Calculated properties

DFT-PBEsol gives neutral antisite Al on the Zr sublattice in Zr$_3$Co$_2$PdAl$_3$ in P31m (27-atom host supercell, chemical potentials taken from the elemental phases) an E$_{form}$ of 1.14 eV.
DFT-r2SCAN gives a neutral vacancy on the Ca sublattice in Ca$_3$Pd$_4$Al$_4$ in I-42m (33-atom host supercell, chemical potentials taken from the elemental phases) an E$_{form}$ of 2.73 eV.
DFT-PBEsol predicts that neutral antisite Cd on the Te sublattice (site 4 of 6) in BeCd$_3$Zn$_2$Te$_6$ in P1 (24-atom host supercell, chemical potentials taken from the elemental phases) has an E$_{form}$ of 2.91 eV.
DFT-HSE06 gives a neutral Hf-on-V antisite in Hf2V3Rh in R-3m (24-atom cell, from the pure elements) (remark: doubtful: it includes the strain energy of another functional's geometry) an E$_{form}$ of 0.91 eV.